Simulation summary

Calculations on CH₂OH adsorbed on F-precovered Ir(111) with 13.6 F atoms per nm² (slab area 1.03 × 10⁻¹⁴ cm² per cell) with rev-vdW-DF2 yield a shortest C-Ir distance (adsorbate C, surface Ir) of 2.10 Å, a shortest O-Ir distance (adsorbate O, surface Ir) of 2.15 Å, a maximum C-H bond length within the adsorbate of 1.10 Å, a C–O bond length in the adsorbate of 1.47 Å and an O–H bond length in the adsorbate of 1.00 Å.
Calculations on adsorbed CH₃CH(CH₂)CH₃ on Al/Ir-terminated IrAl(110) with rev-vdW-DF2 yield a shortest C-Ir distance (adsorbate C, surface Ir) of 2.19 Å and a maximum C–C bond distance in the adsorbate of 1.54 Å.